Simulation summary

r²SCAN run on InGaZnO4 in a low-density amorphous state at 4.75 g/cm³, In atom (with a share of the trapped electrons; neighbours O at 2.13, 2.13 and 2.22 Å; nearest metal Zn at 2.64 Å; 1.95 Å from the defect) at an O vacancy holding one H (charge -1; as H on metal; the missing O was bonded to 1 In, 1 Ga and 1 Zn; nearest metals In at 2.0 Å, Zn at 2.0 Å, Ga at 2.0 Å, Ga at 3.0 Å and Zn at 3.7 Å) (remark: such values missed their lab check, which had only other elements; a learned potential made the glass; it may ionize in a larger cell; metals trap two of the electrons, and in HSE06 such forms are almost never as stable as charge +1) finished: C_Q(¹¹⁵In) = -289 MHz, EFG asymmetry parameter η = 0.42